LAK on r2SCAN geometries gives an In atom (bonded to 6 O; to 5 O without the defect; 2.72 Å from the defect) at an O vacancy (charge +2; the missing O was bonded to 4 In; nearest metals In at 2.2 Å, In at 2.2 Å, In at 2.7 Å, In at 3.4 Å and In at 3.7 Å) in amorphous In-Ga-Zn-O (In:Ga:Zn = 4:1:1) (remark: such values missed their lab check, which had only other elements; a learned potential made the glass; includes a lasting rearrangement of the glass; the sign means little, as η is near 1) a C_Q(¹¹⁵In) of 325 MHz.